Simulation summary

We ran rev-vdW-DF2 on InGaN$_{2}$ in P-4m2 and found that its elastic modulus C$_{44}$ is 98.65 GPa, its Poisson's ratio (Hill) is 0.293, its Vickers hardness predicted by an empirical model is 10.44 GPa, its aggregate compressional wave velocity V$_{P}$ is 6.095 km s⁻¹, its polycrystalline transverse sound velocity is 3.295 km s⁻¹ and its θ$_{D}$^el is 455.9 K. We ran PET-OMat-S (machine-learned potential) on V2CoIrSi8 in R3m and found that its elastic modulus C$_{44}$ is 106.2 GPa. When Ta2TiC2 in R-3m is calculated with PET-OMat-S (machine-learned potential), the elastic modulus C$_{44}$ is 120.1 GPa, the Poisson's ratio (Hill) is 0.260, the aggregate compressional wave velocity V$_{P}$ is 6.008 km s⁻¹, the polycrystalline transverse sound velocity is 3.419 km s⁻¹ and the θ$_{D}$^el is 487.4 K. Measurements on Au (Fm-3m) find a longitudinal speed of sound of 3.25 km/s. Measurements on Au (fcc, Fm-3m) find a Debye temperature of 165 K. Measurements on Au (phase not stated) find a Poisson's ratio of 0.42 (rolled, annealed) and a transverse speed of sound of 1200 m/s, or 1.2 km/s (from measured elastic properties). We ran CHGNet 0.3.0 (machine-learned potential) on hcp Au in P63/mmc and found that its elastic modulus C$_{44}$ is 5.02 GPa, its Poisson's ratio (Hill) is 0.469, its aggregate compressional wave velocity V$_{P}$ is 2.571 km s⁻¹, its polycrystalline transverse sound velocity is 0.622 km s⁻¹ and its θ$_{D}$^el is 80.48 K. When B$_{3}$NPAs in P3m1 is calculated with PET-OMat-S (machine-learned potential), the elastic modulus C$_{44}$ is 128.7 GPa. We ran SevenNet-0 (machine-learned potential) on MnFePt in P3m1 (remark: not the ground state) and found that its elastic modulus C$_{44}$ is 53.59 GPa, its Poisson's ratio (Hill) is 0.346, its aggregate compressional wave velocity V$_{P}$ is 5.217 km s⁻¹, its polycrystalline transverse sound velocity is 2.530 km s⁻¹ and its θ$_{D}$^el is 363.5 K. We ran GGA-PBE on Cu3Au-type Pt$_{3}$Sn and found that its elastic modulus C$_{44}$ is 67.88 GPa, its polarization-averaged intraband plasma energy is 2.231 eV, its orientationally averaged ρλ figure of merit is 32.33 10⁻¹⁶ Ω m², its Poisson's ratio (Hill) is 0.363, its aggregate compressional wave velocity V$_{P}$ is 4.001 km s⁻¹ and its polycrystalline transverse sound velocity is 1.853 km s⁻¹. When Co4Al3Fe in P4/mmm is calculated with MACE-MPA-0 (machine-learned potential), the elastic modulus C$_{44}$ is 137.2 GPa. We ran PET-OMAD-S (machine-learned potential) on In$_{2}$GaP$_{3}$ in P3m1 and found that its elastic modulus C$_{44}$ is 29.55 GPa, its Poisson's ratio (Hill) is 0.289, its Vickers hardness predicted by an empirical model is 5.072 GPa, its aggregate compressional wave velocity V$_{P}$ is 4.964 km s⁻¹, its polycrystalline transverse sound velocity is 2.705 km s⁻¹ and its θ$_{D}$^el is 312.9 K. When BaSr$_{2}$Zr$_{3}$O$_{9}$ in P4/mmm is calculated with rigid-ion Morse (force field), the elastic modulus C$_{44}$ is 74.28 GPa, the Poisson's ratio (Hill) is 0.264, the aggregate compressional wave velocity V$_{P}$ is 7.536 km s⁻¹, the polycrystalline transverse sound velocity is 4.267 km s⁻¹ and the θ$_{D}$^el is 579.1 K. We ran MACE-MPA-0 (machine-learned potential) on ZrPtNiSi2 in I-4m2 and found that its elastic modulus C$_{44}$ is 82.88 GPa, its Poisson's ratio (Hill) is 0.317, its aggregate compressional wave velocity V$_{P}$ is 5.559 km s⁻¹, its polycrystalline transverse sound velocity is 2.880 km s⁻¹ and its θ$_{D}$^el is 390.7 K. When LuIn$_{2}$Al in P4/mmm is calculated with PW91, the elastic modulus C$_{44}$ is 29.74 GPa, the Poisson's ratio (Hill) is 0.287, the aggregate compressional wave velocity V$_{P}$ is 3.563 km s⁻¹, the polycrystalline transverse sound velocity is 1.948 km s⁻¹ and the θ$_{D}$^el is 229.1 K.